Calculated properties

TiZrPb2O6 (P4/mmm) (initial space group P4/mmm) was studied in DFT (PBE), where its directionally averaged hole effective mass (harmonic mean) equals 0.465 m_0, its VRH shear modulus G equals 83.48 GPa, its Hill Young's modulus EH equals 214.0 GPa, its C11 equals 275.6 GPa and its C12 equals 118.2 GPa. When PbZr0.5Ti0.5O3 (alloy) is measured, the shear modulus is 30 GPa (ceramic, sample possibly porous). MnFe7 (P-6m2) was studied in MACE-MPA-0 (machine-learned potential) (remark: without LO-TO splitting), where its highest phonon wavenumber at q = 0 (without LO–TO splitting) equals 229 cm-1. Within DFT (PBEsol), Cu2LaSi2 (I4/mmm) (+1.5% uniaxial strain parallel to [110]) (remark: doubtful) is found to have a σ (uniaxial, tension positive) of 2.102 GPa. TaPbTe3 (P63/mmc) (at 3 GPa) was studied in WC, where its computed band gap equals 0.0 eV. β-NaFeO2-type MgSiN2 (+2.4% biaxial strain parallel to (010)) was studied in DFT (PBEsol), where its lowest Γ-point phonon frequency excluding acoustic modes (imaginary reported as negative) equals 203.0 cm-1 and its mean clamped-ion dielectric constant equals 4.467. Within DFT (r2SCAN), ZrTi3O8 (P-4m2) (remark: doubtful: it includes the strain energy of another functional's geometry) is found to have an E_f of -3.4 eV per atom. Within DFT-LDA, Ni3RuGeSi3 (Pm) is found to have an E_f of -0.6 eV per atom. HfAl2SrO6 (P4/mmm) was studied in DFT (PBEsol), where its VRH shear modulus G equals 141.4 GPa, its Hill Young's modulus EH equals 346.0 GPa, its C11 equals 380.6 GPa, its C12 equals 140.8 GPa and its C13 equals 111.6 GPa. Within DFT (PBE), FeNb4Ge (P4/mcc) is found to have a largest on-site spin moment of 0.000 μ_B. Within LDA+U, WMgZn2O6 (I4/m) is found to have a volume per atom of 10 Å³/atom. Within DFT (PBE), Cu4Br3Cl (Pm-3m) is found to have an effective mass of electrons of 0.31 m_0. TaMoB2 (R-3m) was studied in rSCAN (remark: doubtful: it includes the strain energy of another functional's geometry), where its E_f equals -0.5 eV per atom. Within PBE+D3(BJ), Sn2S2SeTe (P3m1) is found to have a C33 of 32.03 GPa, a C44 of 12.73 GPa and a VRH Poisson's ratio of 0.299. AuAl2 (I4/mcm) was studied in DFT (r2SCAN), where its DOS within ~0.4 eV of EF equals 0.324 states/eV per atom. Pt3Ge (C2/m) (at 3 GPa) was studied in DFT-LDA (remark: doubtful), where its DOS within ~0.2 eV of EF equals 0.228 states/eV per atom. AlNi2Ag (F-43m) (at 3 GPa) was studied in DFT (PBE), where its computed band gap equals 0.0 eV. Within MACE-MPA-0 (machine-learned potential), Au (Im-3m) is found to have an E − E_fcc of 24.37 meV per atom. Zn2PI (Cm) was studied in DFT (PBE), where its volume per atom equals 23 Å³/atom. Within DFT-LDA, NiSi2 (Fm-3m) is found to have a bulk modulus B of 165 GPa. Within PET-MAD-S 1.6 (machine-learned potential), PdPt3GeSi3 (Pm) (remark: without LO-TO splitting) is found to have a highest phonon wavenumber at q = 0 (without LO–TO splitting) of 378 cm-1. MoP (P-6m2) (-1% biaxial strain in the (0001) plane) was studied in DFT (PBE), where its ε⊥ (normal to the (0001) plane) equals 0.638 %. BaSc2SnO6 (P4/mmm) was studied in MACE-MPA-0 (machine-learned potential), where its volume per atom equals 14 Å³/atom. Zn5Se2Te3 (Cm) was studied in DFT (r2SCAN), where its computed band gap equals 1.6 eV. AlGa2AsSb2 (Imm2) was studied in DFT (PBE), where its volume per atom equals 28 Å³/atom. Within DFT (PBEsol), AlTi2La3O9 (P4/mmm) (+2% biaxial strain parallel to (100)) is found to have a DOS within ~0.4 eV of EF of 0.332 states/eV per atom, an E_strained − E_unstrained of 11.01 meV per atom and an avg. in-plane stress (+ = tension) of 7.266 GPa. GaIn3Te2Se2 (P3m1) (-3% uniaxial strain parallel to [1-100]) was studied in PBE+D3(BJ), where its a-axis length equals 4.037 Å, its cell length c equals 16.93 Å, its mass density equals 5.639 g/cm3, its mean distance to the closest neighbouring atom equals 2.685 Å, its smallest first-neighbour distance of gallium equals 2.621 Å and its longest Ga–X distance (X = first-shell neighbor) equals 2.686 Å. Within GLLB-SC, InScYN3 (I4mm) (-1% biaxial strain parallel to (100)) is found to have a directionally averaged hole effective mass (harmonic mean) of 0.500 m_0. Mo4SSe6Te (Pm) (+4.5% uniaxial strain parallel to [010]) was studied in DFT-LDA, where its volume per atom equals 20 Å³/atom. MoAlC (P31m) was studied in DFT (PBE), where its DOS within ~0.2 eV of EF equals 0.650 states/eV per atom. Sn3SiC4 (P-43m) was studied in DFT (PBEsol), where its bulk modulus B equals 154 GPa. HgPbS2 (R-3m) was studied in DFT-LDA, where its volume per atom equals 22 Å³/atom. Within DFT (PBEsol), Ni3Cu3Sn2 (Pmm2) is found to have a longest Ni–X distance (X = first-shell neighbor) of 2.773 Å.